Simulation summary

r2SCAN-D4/SMD//B3LYP-D4 predicts that the SiH₃–OSiH₃ + F⁻ reaction in water (Si–O cleavage, cluster model of HSQ) (1 M etchant, 3 more waters treated explicitly, associative channel) (remark: this method missed its lab check; the change with temperature is unreliable; rough, as its top isn't a saddle) has a log10 of the reaction rate per bond in 1/s from the Eyring equation at 80 °C with 1 M etchant of 2.3.
LC-ωPBE-D3(BJ)/SMD//B3LYP-D4 predicts that the Ge-O hydrolysis step in acidic wet etching of GeO₂ (modeled by the Ge(OH)₂F-OGe(OH)₃ cluster) with aqueous H₃O⁺ (1 M etchant, 3 more waters treated explicitly, associative channel) (remark: this method missed its lab check; the change with temperature is unreliable; probably too high, as the hydronium must stay beside the bond) has a log10 of the reaction rate per bond in 1/s from the Eyring equation at 80 °C with 1 M etchant of 3.0 and a log10 of the reaction rate per bond in 1/s from the Eyring equation at 160 °C with 1 M etchant of 2.6.